DFT results

NaGaO$_{2}$ (sodium metagallate) in R3m by DFT-HSE06 => theoretical density 4.959 g/cm³, average nearest-neighbor distance 2.101 Å, unit-cell parameter a 2.967 Å, lattice parameter c 16.43 Å, ⟨d⟩ from the Ga site to its 6 NNs 2.016 Å; vs measured: NaGaO2 (β-NaFeO2 type, Pna21): density 3.91 g/cm³
pyrite-type plumbic oxide in Pa$\bar{3}$, +4.5% shear deformation between [110] and [001] by r2SCAN+rVV10+SOC => E$_{strained}$ − E$_{unstrained}$ 6.152 meV/atom, σ$_{shear}$ 3.435 GPa
InGa$_{5}$Sb$_{6}$ in P31m by DFT (LDA) (remark: doubtful: it includes the strain energy of another functional's geometry) => formation energy per atom -0.12 eV/atom
Ga$_{3}$AlP$_{2}$Sb$_{2}$ in Pmm2 by DFT-HSE06 => longitudinal sound velocity v$_{l}$ (polycrystalline) 5.213 km/s, S-wave velocity of the polycrystalline material 3.046 km/s, elastic-constant Debye temperature T$_{D}$ 346.5 K
AlN in F-43m, +3% uniaxial strain along [001] by DFT-r2SCAN => theoretical density 3.237 g/cm³, average nearest-neighbor distance 1.898 Å, shortest Al nearest-neighbour distance 1.898 Å, largest Al–ligand distance in the first coordination shell 1.898 Å, ⟨ε$_{⊥}$⟩ -0.977 %; vs measured: unstrained AlN (wurtzite, P63mc): density 3.26 g/cm³ (300 K)
Ca$_{4}$Cl$_{3}$FAt$_{4}$ in I$\bar{4}$2m by PET-MAD-S 1.6+D3(BJ) (machine-learned potential) (remark: doubtful: it relaxed to a cell whose proportions differ from the given one's by over 8%) => softest optical mode frequency at q = 0 (negative if unstable) -32.47 cm⁻¹
Zr$_{2}$V$_{3}$Mn in R$\bar{3}$m by DFT-PBEsol => softest optical mode frequency at q = 0 (negative if unstable) 160.2 cm⁻¹
SrIn$_{2}$I$_{4}$ in C2/m, -2.4% equibiaxial strain in (010) by r2SCAN+rVV10 => E$_{strained}$ − E$_{unstrained}$ 3.257 meV/atom, mean in-plane stress σ$_{∥}$ (positive = tensile) -0.542 GPa
VAl3 in Pm-3m, at 12 GPa by DFT-r2SCAN => softest optical mode frequency at q = 0 (negative if unstable) 293.2 cm⁻¹
RbVCl6 in R-3 by DD-PBE0 => theoretical band gap 2.45 eV
Cd$_{2}$HgZn$_{3}$Se$_{6}$ in P3m1, using the Cd$_{2}$HgZn$_{3}$S$_{6}$ cell parameters by DFT-HSE06 => average nearest-neighbor distance 2.420 Å, ⟨d⟩ from the Se site to its 4 NNs 2.457 Å
Ti$_{2}$S$_{2}$SeTe in P3m1 by PBEsol+DMFT => largest paramagnetic-state d-shell local moment at long times 0.097 μ_B, maximum instantaneous local moment of a d shell 1.512 μ_B, quasiparticle mass enhancement 1/Z 1.145
fluorite-type cobalt disilicide, +2.25% shear deformation between [110] and [001] by GFN1-xTB (tight binding) => softest optical mode frequency at q = 0 (negative if unstable) 303.2 cm⁻¹
RbNaSc$_{2}$S$_{4}$ in P$\bar{6}$m2 by DFT-PBEsol => total (electronic + ionic) dielectric constant 14.9
HfNiP in P-6m2 by rev-vdW-DF2 => atomic volume 14.3 Å^3/atom
Al$_{5}$As$_{2}$Sb$_{3}$ in I$\bar{4}$m2, -1% equibiaxial strain in (001) by DFT-r2SCAN (remark: without LO-TO splitting) => ω$_{max}$(Γ) 367 cm⁻¹
WMo$_{5}$C$_{6}$ in P$\bar{6}$m2 by DFT-PBEsol (remark: without LO-TO splitting) => ω$_{max}$(Γ) 738 cm⁻¹
Nb2Ru in P-3m1 by MACE-MPA-0 (machine-learned potential) => arithmetic mean of the Voigt and Reuss shear moduli 73.46 GPa, modulus of elasticity (Hill average) 199.2 GPa, elastic modulus C$_{11}$ 329.8 GPa, elastic modulus C$_{12}$ 186.9 GPa, elastic modulus C$_{13}$ 185.7 GPa, elastic modulus C$_{33}$ 296.4 GPa
InGa$_{2}$Al$_{2}$N$_{5}$ in R3m by PET-OMat-S (machine-learned potential) => atomic volume 12.1 Å^3/atom
In$_{2}$BiSbS$_{6}$ in Pmn2$_{1}$ by SOGGA => ΔH$_{mix}$ relative to InSbS$_{3}$ (Pnma) and InBiS$_{3}$ (Pnma) 2.056 meV/atom
Cu4P in I4/m by SOGGA => electronic DOS in a window of about ±0.2 eV centered on the Fermi energy 0.291 states/eV per atom
GaAl$_{4}$P$_{5}$ in I$\bar{4}$, +1.6% (001) biaxial strain, out-of-plane dimension fixed by DD-RSH-CAM => theoretical band gap 2.33 eV
TiCoGe in P$\bar{6}$2m, +3.6% (0001) biaxial strain, out-of-plane dimension fixed by BEEF-vdW => net magnetic moment μ 0.19 Bohr magnetons per atom
Ba2SrZnS4 in P2/m by DFT-r2SCAN => formation energy per atom -1.84 eV/atom